First-principles data

We ran HSE06 on TiNbGa₂As₂ (P4mm, no. 99) (in the TiNbSi₂As₂ lattice) and found that its density of states within about 0.2 eV of the Fermi level is 0.362 states/eV per atom, its shear modulus (Hill average) is 80.99 GPa, its Young's modulus (Hill average) is 210.1 GPa, its elastic constant C11 is 272.3 GPa, its elastic constant C12 is 159.7 GPa and its elastic constant C13 is 104.5 GPa.
When Sc4Sb2PSe (P4/mmm) is calculated with r2SCAN+rVV10, the density of states within about 0.2 eV of the Fermi level is 0.262 states/eV per atom.